Simulation summary

Compound, Symmetry, System, Functional, Remark, Result
La2Ni2GeSi, "P-6m2, No. 187", "Vac_Si×, 24-atom supercell, elemental reference states", DFT (r2SCAN), -, formation enthalpy 2.60 eV
PuAs, Fm-3m, -, rMS-RPBEl, doubtful: it includes the strain energy of another functional's geometry, E_form -1.16 eV/atom
PdCu2Se4, Imma, -, HLE17, -, D(E) averaged from about 0.4 eV below to about 0.4 eV above EF 0.688 states/eV per atom
AgAuSn, "F-43m, No. 216", "Vac_Ag×, supercell of 24 atoms", AM05, -, D(E) averaged from about 0.4 eV below to about 0.4 eV above EF 0.399 states/eV per atom
MgMoN2, P63/mmc, "Ga substituting for Mg, 1 in 8", hybrid DFT (HSE06), -, calculated width of the largest electronic gap close to EF 0.504 eV; calculated gap between the highest occupied and lowest unoccupied levels 0.000 eV
ordered Mg0.5Hg0.5S, "Pmc21, No. 26", -, vdW-DF, -, me* 0.18 mₑ
chalcopyrite ZnSnAs2, -, "Zr_Sn, 1 in every 8 substituted", MACE-MPA-0+D3(BJ) (machine-learned potential), -, substitution energy E_sub 0.11 eV
Y3SeS2, "P-3m1, No. 164", "Vac_Y× (next to 6 S), supercell of 24 atoms", hybrid DFT (HSE06), -, D(E) averaged from about 0.4 eV below to about 0.4 eV above EF 0.351 states/eV per atom